Simulation summary

With ωB97X-D3(BJ), we obtain for the transition state of the gas-phase oxidative addition Ir(hfac)(CO)2 + SiH2Cl2 → Ir(SiH2Cl)(hfac)Cl(CO)2 (singlet path; hfac: hexafluoroacetylacetonate) a Si-Cl distance (breaking bond) of 2.22 Å, a Si-Cl Mayer bond order (breaking bond) of 0.83, a Ir-Si distance (forming bond) of 2.59 Å, a Ir-Si Mayer bond order (forming bond) of 0.50, a Ir-Cl distance (forming bond) of 2.51 Å and a Ir-Cl Mayer bond order (forming bond) of 0.36.

With ωB97X-D3(BJ), we obtain for the reaction RuCl2(CO)3(g) + SiH3N(CH3)2(g) → Ru(N(CH3)2)Cl(CO)3(g) + SiH3Cl(g) (ligand exchange) a Si-Cl distance (new bond in the second product) of 2.05 Å, a Si-Cl Mayer bond order (new bond in the second product) of 1.13 and a Hirshfeld charge on the Si in the second product of 0.34 e.

With ωB97X-D3(BJ), we obtain for the VOCl3 + SiH2Cl2 → VH(O)Cl2 + SiHCl3 ligand-exchange transition state in the gas phase (on the singlet potential energy surface) a Si-Cl distance (forming bond) of 2.29 Å and a Si-Cl Mayer bond order (forming bond) of 0.69.

Calculations on the gas-phase protolysis SiHCl3 + CH3CH2OH → SiHCl2OCH2CH3 + HCl with ωB97X-D3(BJ) yield a Si-Cl distance (reacting bond in the first reactant) of 2.03 Å, a Si-Cl Mayer bond order (reacting bond in the first reactant) of 1.22, a Hirshfeld charge on the Si in the first reactant of 0.35 e, a H-O distance (reacting bond in the second reactant) of 0.96 Å and a H-O Mayer bond order (reacting bond in the second reactant) of 0.98.